Relaxed structures from a DFT study of interstitial O at the threading edge (a-type) dislocation in AlN (P63mc)

They can include metastable forms and reference structures, such as a clean host or a free molecule. Learned potentials proposed many of the starting structures, and made any amorphous part.

The defect in the perfect supercell (Al336N336O, charge +1, net moment 1 μB), relaxed in r2SCAN:
673
Lattice="17.088 -18.8346 0 20.1949 18.8346 0 0 0 9.9566" pbc="T T T"
Al 18.642 -14.3 0.001
Al 1.553 -1.192 0.013
Al 16.904 -16.854 0.122
Al 3.291 1.981 0.122
N 15.525 -14.328 1.898
N 18.642 -14.335 1.901
N 21.758 -14.327 1.898
N 10.872 -11.657 1.886
N 13.975 -11.646 1.891
N 17.085 -11.646 1.895
N 20.198 -11.646 1.895
N 23.309 -11.646 1.891
N 9.319 -8.968 1.883
N 12.424 -8.961 1.886
N 15.532 -8.959 1.888
N 18.641 -8.959 1.889
N 21.751 -8.959 1.888
N 24.86 -8.961 1.886
N 7.766 -6.28 1.881
N 10.871 -6.274 1.883
N 13.978 -6.272 1.885
N 17.087 -6.271 1.886
N 20.196 -6.271 1.885
N 23.304 -6.272 1.885
N 26.412 -6.274 1.883
N 29.518 -6.277 1.882
N 6.212 -3.589 1.879
N 9.318 -3.585 1.883
N 12.425 -3.584 1.884
N 15.533 -3.583 1.884
N 18.641 -3.583 1.884
N 21.75 -3.584 1.883
N 24.858 -3.584 1.883
N 27.965 -3.586 1.883
N 31.071 -3.588 1.882
N 1.553 -0.893 1.862
N 4.661 -0.891 1.88
N 7.765 -0.894 1.887
N 10.871 -0.895 1.884
N 13.979 -0.895 1.883
N 17.087 -0.895 1.883
N 20.195 -0.896 1.882
N 23.304 -0.896 1.882
N 26.412 -0.896 1.883
N 29.519 -0.896 1.884
N 32.625 -0.896 1.886
N 35.728 -0.892 1.88
N 6.218 1.8 1.889
N 9.32 1.797 1.887
N 12.426 1.795 1.884
N 15.533 1.793 1.882
N 18.641 1.793 1.881
N 21.749 1.792 1.881
N 24.857 1.792 1.882
N 27.964 1.793 1.883
N 31.07 1.795 1.886
N 34.172 1.799 1.888
N 7.769 4.491 1.891
N 10.874 4.487 1.886
N 13.98 4.483 1.883
N 17.087 4.481 1.881
N 20.195 4.48 1.88
N 23.303 4.48 1.881
N 26.41 4.481 1.882
N 29.517 4.484 1.885
N 32.621 4.489 1.891
N 9.323 7.18 1.887
N 12.428 7.175 1.883
N 15.533 7.171 1.881
N 18.641 7.168 1.88
N 21.749 7.167 1.879
N 24.856 7.168 1.88
N 27.963 7.172 1.883
N 10.876 9.868 1.884
N 13.981 9.864 1.881
N 17.087 9.858 1.879
N 20.194 9.855 1.878
N 23.302 9.855 1.878
N 26.41 9.859 1.881
N 18.64 12.544 1.878
N 21.748 12.542 1.876
N 24.857 12.544 1.878
N 15.535 12.553 1.88
N 17.09 15.244 1.879
N 20.194 15.231 1.871
N 23.302 15.231 1.871
N 17.05 -17.002 1.969
N 3.145 1.833 1.969
Al 13.973 -15.237 2.485
Al 17.078 -15.191 2.521
Al 20.205 -15.191 2.522
Al 12.423 -12.548 2.479
Al 15.526 -12.53 2.487
Al 18.642 -12.528 2.487
Al 21.758 -12.529 2.487
Al 10.872 -9.862 2.475
Al 13.977 -9.851 2.478
Al 26.412 -9.859 2.475
Al 17.086 -9.847 2.481
Al 20.197 -9.847 2.481
Al 23.307 -9.849 2.479
Al 9.322 -7.175 2.472
Al 12.426 -7.167 2.474
Al 15.533 -7.163 2.476
Al 18.642 -7.162 2.476
Al 21.751 -7.163 2.476
Al 24.858 -7.166 2.474
Al 27.963 -7.173 2.473
Al 4.669 -4.502 2.469
Al 7.77 -4.489 2.471
Al 10.874 -4.482 2.473
Al 13.98 -4.478 2.474
Al 17.088 -4.477 2.474
Al 20.196 -4.476 2.474
Al 23.303 -4.478 2.473
Al 26.41 -4.481 2.473
Al 29.515 -4.485 2.472
Al 3.129 -1.813 2.462
Al 6.221 -1.8 2.473
Al 9.324 -1.794 2.474
Al 12.428 -1.791 2.473
Al 15.534 -1.79 2.473
Al 18.642 -1.79 2.472
Al 21.749 -1.79 2.472
Al 24.856 -1.791 2.472
Al 27.962 -1.793 2.473
Al 31.066 -1.796 2.474
Al 34.169 -1.802 2.473
Al 1.554 0.917 2.467
Al 4.693 0.891 2.507
Al 7.777 0.899 2.48
Al 10.877 0.898 2.475
Al 13.982 0.898 2.473
Al 17.088 0.898 2.472
Al 20.195 0.897 2.471
Al 23.302 0.897 2.471
Al 26.409 0.896 2.472
Al 29.513 0.896 2.474
Al 32.613 0.896 2.479
Al 35.697 0.89 2.506
Al 6.222 3.599 2.485
Al 9.325 3.592 2.478
Al 12.429 3.588 2.474
Al 15.534 3.586 2.472
Al 18.641 3.585 2.47
Al 21.748 3.584 2.47
Al 24.855 3.585 2.471
Al 27.961 3.586 2.473
Al 31.065 3.589 2.478
Al 7.773 6.288 2.479
Al 10.877 6.281 2.475
Al 13.981 6.276 2.472
Al 17.087 6.273 2.47
Al 20.194 6.271 2.47
Al 23.302 6.271 2.47
Al 26.409 6.273 2.471
Al 29.515 6.278 2.474
Al 12.428 8.969 2.472
Al 15.532 8.962 2.47
Al 18.639 8.959 2.469
Al 21.748 8.957 2.468
Al 24.857 8.959 2.47
Al 27.964 8.964 2.472
Al 17.083 11.648 2.469
Al 20.192 11.643 2.467
Al 23.304 11.644 2.468
Al 26.413 11.649 2.47
Al 13.979 11.656 2.471
Al 15.531 14.344 2.47
Al 18.633 14.332 2.469
Al 21.748 14.328 2.465
Al 20.172 17.021 2.461
N 3.125 -1.816 4.344
N 20.177 17.018 4.344
N 13.983 -15.246 4.385
N 17.088 -15.219 4.403
N 20.196 -15.219 4.404
N 12.428 -12.553 4.378
N 15.532 -12.543 4.385
N 18.642 -12.542 4.387
N 21.751 -12.542 4.385
N 10.875 -9.864 4.374
N 13.98 -9.856 4.377
N 17.087 -9.854 4.38
N 20.196 -9.854 4.38
N 23.304 -9.855 4.378
N 26.409 -9.862 4.375
N 9.322 -7.175 4.371
N 12.427 -7.169 4.374
N 15.534 -7.167 4.375
N 18.641 -7.166 4.376
N 21.749 -7.167 4.375
N 24.857 -7.169 4.374
N 27.963 -7.173 4.372
N 4.667 -4.498 4.366
N 7.768 -4.487 4.37
N 10.873 -4.482 4.372
N 13.98 -4.479 4.373
N 17.087 -4.478 4.373
N 20.195 -4.478 4.373
N 23.303 -4.479 4.373
N 26.411 -4.481 4.372
N 29.517 -4.484 4.371
N 6.214 -1.797 4.374
N 9.319 -1.793 4.374
N 12.425 -1.791 4.373
N 15.533 -1.79 4.372
N 18.641 -1.79 4.372
N 21.749 -1.79 4.372
N 24.857 -1.791 4.372
N 27.965 -1.793 4.372
N 31.071 -1.795 4.373
N 34.176 -1.798 4.373
N 1.554 0.888 4.395
N 4.674 0.891 4.392
N 7.766 0.899 4.38
N 10.872 0.898 4.374
N 13.979 0.898 4.372
N 17.087 0.898 4.371
N 20.195 0.898 4.371
N 23.303 0.897 4.371
N 26.411 0.897 4.372
N 29.518 0.897 4.374
N 32.624 0.897 4.38
N 35.716 0.89 4.392
N 6.212 3.59 4.386
N 9.319 3.589 4.378
N 12.425 3.588 4.373
N 15.533 3.587 4.371
N 18.641 3.586 4.37
N 21.749 3.585 4.37
N 24.857 3.586 4.371
N 27.965 3.586 4.373
N 31.072 3.588 4.377
N 7.767 6.283 4.379
N 10.873 6.279 4.374
N 13.979 6.276 4.371
N 17.086 6.274 4.37
N 20.194 6.274 4.369
N 23.303 6.274 4.369
N 26.411 6.275 4.371
N 29.518 6.277 4.374
N 12.427 8.968 4.372
N 15.532 8.964 4.37
N 18.64 8.962 4.368
N 21.749 8.961 4.368
N 24.858 8.962 4.369
N 27.965 8.965 4.371
N 20.193 11.649 4.366
N 23.303 11.649 4.366
N 13.98 11.657 4.37
N 17.084 11.651 4.368
N 26.413 11.652 4.369
N 15.534 14.346 4.37
N 18.635 14.336 4.365
N 21.748 14.337 4.362
Al 17.062 -17.02 4.933
Al 1.553 -0.959 4.889
Al 3.133 1.815 4.934
Al 20.189 15.219 4.949
Al 23.308 15.219 4.949
Al 15.521 -14.329 4.982
Al 18.642 -14.323 4.994
Al 21.762 -14.328 4.982
Al 10.871 -11.656 4.965
Al 13.974 -11.645 4.969
Al 17.085 -11.641 4.973
Al 20.198 -11.64 4.973
Al 23.31 -11.644 4.969
Al 9.32 -8.969 4.962
Al 12.424 -8.961 4.964
Al 15.532 -8.956 4.967
Al 18.642 -8.955 4.968
Al 21.752 -8.956 4.967
Al 24.86 -8.959 4.965
Al 7.769 -6.283 4.96
Al 10.873 -6.275 4.962
Al 13.98 -6.271 4.963
Al 17.087 -6.269 4.964
Al 20.196 -6.269 4.964
Al 23.304 -6.27 4.963
Al 26.411 -6.273 4.962
Al 29.516 -6.279 4.961
Al 6.218 -3.596 4.959
Al 9.322 -3.588 4.961
Al 12.427 -3.584 4.962
Al 15.534 -3.582 4.962
Al 18.642 -3.582 4.962
Al 21.749 -3.582 4.962
Al 24.857 -3.584 4.962
Al 27.963 -3.586 4.961
Al 31.067 -3.59 4.96
Al 4.666 -0.907 4.966
Al 7.77 -0.898 4.964
Al 10.875 -0.895 4.963
Al 13.981 -0.894 4.962
Al 17.088 -0.894 4.961
Al 20.195 -0.895 4.961
Al 23.303 -0.895 4.961
Al 26.409 -0.896 4.961
Al 29.515 -0.898 4.962
Al 32.619 -0.9 4.964
Al 35.724 -0.908 4.966
Al 6.226 1.799 4.981
Al 9.325 1.797 4.966
Al 12.429 1.795 4.963
Al 15.534 1.794 4.961
Al 18.641 1.793 4.96
Al 21.749 1.792 4.96
Al 24.856 1.792 4.961
Al 27.961 1.793 4.962
Al 31.065 1.795 4.966
Al 34.164 1.798 4.98
Al 7.773 4.492 4.969
Al 10.877 4.487 4.964
Al 13.981 4.483 4.961
Al 17.087 4.481 4.96
Al 20.195 4.48 4.959
Al 23.302 4.48 4.96
Al 26.409 4.481 4.961
Al 29.514 4.484 4.964
Al 32.617 4.49 4.969
Al 9.325 7.181 4.965
Al 12.429 7.175 4.962
Al 15.533 7.17 4.96
Al 18.64 7.167 4.958
Al 21.748 7.166 4.958
Al 24.856 7.168 4.959
Al 27.962 7.172 4.961
Al 10.876 9.868 4.962
Al 13.98 9.863 4.96
Al 17.085 9.855 4.958
Al 20.194 9.852 4.957
Al 23.303 9.852 4.957
Al 26.411 9.856 4.959
Al 15.532 12.55 4.959
Al 18.637 12.538 4.955
Al 21.748 12.536 4.954
Al 24.859 12.539 4.956
Al 17.084 15.237 4.959
N 17.086 -17.028 6.845
N 1.553 -0.997 6.758
N 3.109 1.807 6.845
N 20.189 15.212 6.847
N 23.308 15.213 6.847
N 15.53 -14.338 6.878
N 18.642 -14.337 6.892
N 21.753 -14.338 6.878
N 10.873 -11.657 6.864
N 13.976 -11.649 6.867
N 17.087 -11.648 6.872
N 20.196 -11.647 6.872
N 23.307 -11.649 6.868
N 9.32 -8.969 6.861
N 12.424 -8.962 6.863
N 15.532 -8.96 6.866
N 18.642 -8.959 6.867
N 21.751 -8.96 6.866
N 24.859 -8.962 6.864
N 7.767 -6.28 6.86
N 10.872 -6.275 6.861
N 13.979 -6.272 6.863
N 17.087 -6.271 6.864
N 20.196 -6.271 6.864
N 23.304 -6.272 6.863
N 26.412 -6.274 6.861
N 29.517 -6.277 6.86
N 6.213 -3.59 6.86
N 9.318 -3.586 6.861
N 12.425 -3.584 6.862
N 15.533 -3.583 6.862
N 18.641 -3.584 6.862
N 21.75 -3.584 6.862
N 24.858 -3.585 6.861
N 27.965 -3.586 6.861
N 31.071 -3.588 6.86
N 4.65 -0.899 6.87
N 7.762 -0.896 6.864
N 10.87 -0.895 6.863
N 13.978 -0.895 6.861
N 17.087 -0.895 6.861
N 20.195 -0.896 6.86
N 23.304 -0.896 6.86
N 26.412 -0.896 6.861
N 29.52 -0.897 6.862
N 32.628 -0.898 6.864
N 35.739 -0.9 6.87
N 6.206 1.796 6.882
N 9.317 1.796 6.866
N 12.425 1.795 6.862
N 15.533 1.793 6.861
N 18.641 1.792 6.86
N 21.749 1.792 6.86
N 24.858 1.792 6.86
N 27.965 1.793 6.862
N 31.073 1.794 6.866
N 34.184 1.795 6.882
N 7.767 4.489 6.87
N 10.873 4.486 6.864
N 13.979 4.483 6.861
N 17.087 4.481 6.859
N 20.195 4.48 6.859
N 23.303 4.48 6.859
N 26.411 4.481 6.86
N 29.518 4.483 6.864
N 32.623 4.487 6.869
N 9.322 7.179 6.865
N 12.427 7.175 6.862
N 15.533 7.17 6.859
N 18.64 7.167 6.858
N 21.749 7.166 6.857
N 24.857 7.168 6.859
N 27.964 7.171 6.861
N 10.876 9.868 6.862
N 13.981 9.864 6.86
N 17.086 9.856 6.857
N 20.194 9.852 6.856
N 23.303 9.853 6.856
N 26.411 9.857 6.858
N 18.637 12.538 6.854
N 21.748 12.535 6.853
N 24.859 12.538 6.854
N 15.534 12.553 6.859
N 17.089 15.243 6.859
Al 1.553 0.828 7.12
Al 4.672 -4.51 7.441
Al 7.771 -4.489 7.449
Al 29.515 -4.485 7.45
Al 3.114 -1.838 7.422
Al 17.088 0.898 7.45
Al 20.195 0.897 7.449
Al 23.302 0.897 7.449
Al 15.534 3.586 7.45
Al 18.641 3.585 7.449
Al 21.748 3.584 7.449
Al 24.856 3.584 7.449
Al 17.086 6.272 7.448
Al 20.194 6.271 7.448
Al 23.302 6.271 7.448
Al 26.41 6.273 7.449
Al 15.531 8.961 7.448
Al 18.639 8.957 7.447
Al 21.748 8.956 7.446
Al 24.858 8.958 7.447
Al 27.964 8.963 7.45
Al 17.081 11.645 7.446
Al 20.191 11.64 7.444
Al 23.305 11.641 7.444
Al 26.415 11.646 7.447
Al 13.979 11.656 7.449
Al 15.53 14.344 7.448
Al 18.63 14.323 7.44
Al 21.748 14.32 7.436
Al 20.188 16.996 7.422
Al 13.976 -15.239 7.462
Al 17.083 -15.228 7.46
Al 20.2 -15.227 7.461
Al 12.424 -12.549 7.456
Al 15.529 -12.534 7.458
Al 18.642 -12.531 7.467
Al 21.755 -12.534 7.459
Al 10.873 -9.862 7.452
Al 13.977 -9.852 7.455
Al 23.307 -9.851 7.455
Al 26.411 -9.86 7.453
Al 17.087 -9.848 7.458
Al 20.197 -9.848 7.458
Al 9.322 -7.176 7.45
Al 12.426 -7.168 7.452
Al 15.533 -7.164 7.454
Al 18.642 -7.162 7.454
Al 21.75 -7.163 7.454
Al 24.858 -7.167 7.452
Al 27.963 -7.173 7.451
Al 10.875 -4.482 7.451
Al 13.98 -4.478 7.452
Al 17.088 -4.477 7.452
Al 20.196 -4.476 7.452
Al 23.303 -4.478 7.451
Al 26.41 -4.481 7.451
Al 6.217 -1.8 7.452
Al 9.322 -1.794 7.452
Al 12.427 -1.791 7.451
Al 15.534 -1.79 7.451
Al 18.641 -1.79 7.451
Al 21.749 -1.79 7.45
Al 24.856 -1.791 7.45
Al 27.963 -1.793 7.451
Al 31.068 -1.796 7.451
Al 34.173 -1.801 7.451
Al 4.651 0.898 7.454
Al 7.771 0.896 7.454
Al 10.875 0.898 7.453
Al 13.981 0.898 7.451
Al 26.409 0.896 7.45
Al 29.515 0.896 7.452
Al 32.62 0.894 7.454
Al 35.739 0.898 7.453
Al 6.219 3.598 7.463
Al 9.324 3.591 7.455
Al 12.428 3.588 7.452
Al 27.962 3.586 7.451
Al 31.067 3.589 7.455
Al 7.772 6.287 7.457
Al 10.876 6.281 7.453
Al 13.98 6.276 7.45
Al 29.515 6.277 7.452
Al 12.427 8.969 7.45
N 1.552 0.373 8.945
N 9.322 -7.175 9.35
N 4.682 -4.519 9.341
N 7.77 -4.486 9.349
N 29.516 -4.484 9.35
N 3.145 -1.878 9.335
N 21.749 -1.79 9.35
N 24.857 -1.791 9.35
N 17.087 0.898 9.349
N 20.195 0.898 9.349
N 23.303 0.897 9.349
N 26.411 0.897 9.35
N 15.532 3.586 9.349
N 18.64 3.586 9.348
N 21.749 3.585 9.348
N 24.857 3.585 9.349
N 13.978 6.276 9.35
N 17.086 6.274 9.348
N 20.194 6.273 9.347
N 23.303 6.273 9.348
N 26.411 6.274 9.349
N 15.53 8.962 9.348
N 18.638 8.96 9.346
N 21.749 8.959 9.346
N 24.859 8.96 9.347
N 27.966 8.963 9.349
N 17.079 11.644 9.345
N 20.191 11.644 9.344
N 23.306 11.644 9.345
N 26.418 11.645 9.346
N 13.979 11.657 9.348
N 15.532 14.347 9.348
N 18.62 14.315 9.34
N 21.748 14.322 9.341
N 20.157 16.956 9.335
N 13.981 -15.24 9.365
N 17.054 -15.165 9.367
N 20.229 -15.165 9.367
N 12.427 -12.551 9.357
N 15.524 -12.515 9.358
N 18.642 -12.524 9.365
N 21.76 -12.514 9.358
N 10.875 -9.863 9.352
N 26.41 -9.861 9.353
N 13.976 -9.848 9.354
N 17.087 -9.846 9.357
N 20.196 -9.846 9.357
N 23.307 -9.847 9.354
N 12.426 -7.167 9.351
N 15.533 -7.164 9.353
N 18.642 -7.162 9.354
N 21.75 -7.163 9.353
N 24.858 -7.166 9.352
N 27.963 -7.173 9.35
N 10.873 -4.481 9.35
N 13.979 -4.478 9.351
N 17.087 -4.477 9.351
N 20.195 -4.477 9.351
N 23.303 -4.478 9.351
N 26.411 -4.48 9.35
N 6.211 -1.792 9.352
N 9.318 -1.792 9.352
N 12.425 -1.791 9.351
N 15.533 -1.79 9.35
N 18.641 -1.79 9.35
N 27.965 -1.793 9.35
N 31.072 -1.795 9.351
N 34.179 -1.793 9.351
N 4.629 0.912 9.369
N 7.766 0.896 9.354
N 10.872 0.898 9.352
N 13.979 0.898 9.35
N 29.519 0.896 9.352
N 32.625 0.894 9.354
N 35.761 0.911 9.369
N 6.215 3.596 9.365
N 9.32 3.589 9.355
N 12.425 3.587 9.351
N 27.965 3.586 9.351
N 31.071 3.587 9.355
N 7.769 6.285 9.357
N 10.873 6.279 9.352
N 29.518 6.276 9.352
N 12.426 8.968 9.35
O 18.642 -17.367 9.786
Al 10.87 -11.655 9.943
Al 13.967 -11.632 9.948
Al 23.317 -11.631 9.948
Al 9.32 -8.969 9.94
Al 12.422 -8.957 9.943
Al 15.531 -8.952 9.945
Al 21.753 -8.951 9.945
Al 24.862 -8.955 9.943
Al 18.642 -8.95 9.946
Al 7.77 -6.283 9.938
Al 10.873 -6.274 9.94
Al 13.979 -6.269 9.942
Al 17.087 -6.267 9.942
Al 20.196 -6.267 9.942
Al 23.305 -6.269 9.942
Al 26.412 -6.272 9.94
Al 29.515 -6.278 9.939
Al 6.22 -3.596 9.936
Al 9.323 -3.587 9.94
Al 12.427 -3.583 9.94
Al 15.534 -3.581 9.941
Al 18.642 -3.581 9.94
Al 21.75 -3.582 9.94
Al 24.857 -3.583 9.94
Al 27.963 -3.586 9.94
Al 31.066 -3.59 9.939
Al 4.66 -0.908 9.941
Al 7.771 -0.899 9.944
Al 10.875 -0.896 9.941
Al 13.981 -0.894 9.94
Al 17.088 -0.894 9.939
Al 20.195 -0.895 9.939
Al 23.303 -0.895 9.939
Al 26.409 -0.896 9.94
Al 29.515 -0.898 9.941
Al 32.618 -0.902 9.943
Al 35.73 -0.909 9.941
Al 6.238 1.801 9.947
Al 9.327 1.797 9.944
Al 12.429 1.795 9.941
Al 15.534 1.794 9.939
Al 18.641 1.793 9.938
Al 21.749 1.792 9.938
Al 24.856 1.792 9.939
Al 27.961 1.793 9.94
Al 31.064 1.794 9.944
Al 34.152 1.8 9.947
Al 7.779 4.495 9.949
Al 10.878 4.487 9.943
Al 13.981 4.483 9.94
Al 17.087 4.48 9.938
Al 20.195 4.479 9.937
Al 23.302 4.479 9.938
Al 26.409 4.481 9.939
Al 29.513 4.484 9.942
Al 32.612 4.493 9.949
Al 9.327 7.182 9.944
Al 12.429 7.175 9.94
Al 15.533 7.169 9.938
Al 18.64 7.166 9.937
Al 21.748 7.165 9.937
Al 24.856 7.166 9.938
Al 27.962 7.17 9.94
Al 20.193 9.848 9.935
Al 23.303 9.848 9.936
Al 10.877 9.869 9.94
Al 13.98 9.863 9.938
Al 17.083 9.851 9.937
Al 26.413 9.853 9.938
Al 15.531 12.549 9.937
Al 18.63 12.525 9.935
Al 21.748 12.523 9.933
Al 24.866 12.526 9.936
Al 17.081 15.237 9.935
Al 20.168 15.167 9.931
Al 23.328 15.168 9.931
Al 15.497 -14.282 9.954
Al 21.786 -14.281 9.954
Al 17.083 -11.629 9.951
Al 20.2 -11.629 9.951
